DFT results

ordered AlP$_{0.25}$As$_{0.75}$ (Amm2) was studied in DFT (PBEsol) (remark: without LO-TO splitting), where its highest optical phonon frequency at Γ equals 400 cm^-1.